Simulation summary

In3GaP4 (Amm2) (-1.5% biaxial strain in the (001) plane) was studied in PET-MAD-S 1.6 (machine-learned potential), where its volume equals 24.0 A^3/atom.
Within WC, ZrW$_{2}$TiSi$_{4}$ (Pm) (remark: doubtful: it includes the strain energy of another functional's geometry) is found to have an E$_{f}$ of -0.42 eV/atom.